Calculated properties

rev-vdW-DF2//r²SCAN+rVV10 gives the reaction [C4H9S]* + MoO2Cl2 → Cl* + [C4H9S]MoO2Cl at a full inhibitor layer of butanethiol (bound by BuSH + F* → C4H9S* + HF; 4.2 per nm²) on a-HfO₂ surface covered with fluorine at 6.7 atoms/nm² (cell footprint 1.19 nm²) (remark: not checked against measurements; an unconfirmed saddle; one patch of a glass that a learned potential made; the slab has a lower form) a transition-state energy relative to the separated reactants of -0.52 eV and an activation barrier from the adsorbed state of 0.33 eV.